Calculated properties

baddeleyite (ZrO₂), complex formed by Y on the Zr site and Ti on the Zr site, charge 0, spin 1/2, about C1 symmetry, nucleus: O with 1 Ti at 2.07 Å and 3 Zr at 2.19 to 2.48 Å, 2.66 Å from the atom with the most spin; PBEsol on HSE06 geometries (remark: a lower, rearranged state exists); ¹⁷O Fermi contact term: -3.70 MHz; ¹⁷O anisotropic HFCC A_aniso (A∥ = A_iso + 2A_aniso): -5.37 MHz; ¹⁷O nuclear quadrupole coupling e²Qq/h: -0.79 MHz; integrated spin magnetization in the atom's Voronoi volume: 0.033 electrons
monoclinic HfO2 (P21/c), Ba on Hf's site next to a vacancy of O, charge -1, spin 1/2, on the O site with 3 Hf at a mean 2.08 Å, about C1 symmetry, nucleus: O with 3 Hf at 2.06 to 2.17 Å, 3.71 Å from the atom with the most spin; r2SCAN on HSE06 geometries (remark: in a test radical the isotropic part was over 25% off the all-electron value); ¹⁷O Fermi contact term: -9.07 MHz; ¹⁷O anisotropic HFCC A_aniso (A∥ = A_iso + 2A_aniso): -1.52 MHz
α-Al₂O₃, complex formed by Mg on the Al site and Hf on the Al site, charge -1, spin 1/2, about C3 symmetry, nucleus: O with 3 Al at 1.83 to 1.96 Å and 1 Hf at 2.05 Å, 2.05 Å from the atom with the most spin, mean of 3 alike; DD-PBE0 on HSE06 geometries; ¹⁷O Fermi contact term: 1.48 MHz; ¹⁷O anisotropic HFCC A_aniso (A∥ = A_iso + 2A_aniso): -3.31 MHz; ¹⁷O nuclear quadrupole coupling e²Qq/h: 2.64 MHz; integrated spin magnetization in the atom's Voronoi volume: 0.046 electrons
MgO, complex formed by Ga on the Mg site and Ga on the Mg site, charge -1, spin 1/2, about C2h symmetry, nucleus: O with 5 Mg at 2.07 to 2.14 Å and 1 Ga at 2.16 Å, 2.16 Å from the atom with the most spin, mean of 2 alike; DD-PBE0 on HSE06 geometries (remark: this charge is never the stable one); ¹⁷O Fermi contact term: -52.1 MHz; ¹⁷O anisotropic HFCC A_aniso (A∥ = A_iso + 2A_aniso): -6.33 MHz; ¹⁷O nuclear quadrupole coupling e²Qq/h: -1.27 MHz; integrated spin magnetization in the atom's Voronoi volume: 0.041 electrons
ordered Hf₀.₅Zr₀.₅O₂ (Pc, monoclinic), complex formed by Sr on the Hf site and Si on the Hf site, polar orthorhombic phase, Hf and Zr in alternate (001) planes, charge -1, spin 1/2, about C1 symmetry, nucleus: O with 1 Si at 1.68 Å, 1 Zr at 2.25 Å and 1 Sr at 2.62 Å, 2.07 Å from the atom with the most spin; DD-PBE0 on HSE06 geometries (remark: this charge is never the stable one); ¹⁷O Fermi contact term: -85.8 MHz; ¹⁷O anisotropic HFCC A_aniso (A∥ = A_iso + 2A_aniso): -58.0 MHz; ¹⁷O nuclear quadrupole coupling e²Qq/h: 6.60 MHz; integrated spin magnetization in the atom's Voronoi volume: 0.349 electrons
C-type Y₂O₃, complex formed by a vacant O site and N on the O site, charge 0, spin 1/2, about C1 symmetry, nucleus: O with 4 Y at 2.22 to 2.35 Å, 2.22 Å from the atom with the most spin; HSE06; ¹⁷O Fermi contact term: -13.0 MHz; ¹⁷O anisotropic HFCC A_aniso (A∥ = A_iso + 2A_aniso): -3.14 MHz; ¹⁷O nuclear quadrupole coupling e²Qq/h: 0.78 MHz; quadrupolar asymmetry parameter η_Q: 0.72; integrated spin magnetization in the atom's Voronoi volume: 0.053 electrons; s-orbital spin population in the atom's PAW sphere: 0.002 electrons
HfSiO₄ (I4₁/amd, tetragonal), complex formed by H at an interstitial site and F on the O site, charge -1, spin 1/2, about C1 symmetry, nucleus: O with 1 Si at 1.65 Å and 2 Hf at 2.16 to 2.22 Å, 4.43 Å from the atom with the most spin; DD-PBE0 on HSE06 geometries (remark: this charge is never the stable one); ¹⁷O Fermi contact term: -9.02 MHz; ¹⁷O anisotropic HFCC A_aniso (A∥ = A_iso + 2A_aniso): -0.38 MHz; integrated spin magnetization in the atom's Voronoi volume: 0.002 electrons
beta-Ga₂O₃ (C2/m, monoclinic), Pb on the Ga site, charge 0, spin 1/2, on the Ga site with 6 O at a mean 2.00 Å, about Cs symmetry, nucleus: O with 3 Ga at 1.87 to 2.07 Å and 1 Pb at 2.28 Å, 2.28 Å from the atom with the most spin; r2SCAN on HSE06 geometries (remark: this charge is never the stable one; in a test radical the isotropic part was over 25% off the all-electron value); ¹⁷O Fermi contact term: -57.3 MHz; ¹⁷O anisotropic HFCC A_aniso (A∥ = A_iso + 2A_aniso): -14.0 MHz
alpha-quartz SiO₂ (P3₂21, trigonal), Tc on the Si site, charge -1, spin 2, about C2 symmetry, nucleus: O with 2 Si at 1.61 to 1.63 Å, 4.24 Å from the atom with the most spin, mean of 2 alike; PBEsol on HSE06 geometries; ¹⁷O Fermi contact term: -0.88 MHz; ¹⁷O anisotropic HFCC A_aniso (A∥ = A_iso + 2A_aniso): -0.38 MHz; ¹⁷O nuclear quadrupole coupling e²Qq/h: -4.48 MHz; integrated spin magnetization in the atom's Voronoi volume: 0.008 electrons
anatase TiO2 (I41/amd), Cr on Ti's site, charge 0, spin 1, about C2v symmetry, nucleus: O with 3 Ti at 1.93 to 1.98 Å, 3.8 Å from the atom with the most spin, mean of 4 alike; r2SCAN on HSE06 geometries (remark: in a test radical the isotropic part was over 25% off the all-electron value); ¹⁷O Fermi contact term: 0.46 MHz; ¹⁷O anisotropic HFCC A_aniso (A∥ = A_iso + 2A_aniso): 0.27 MHz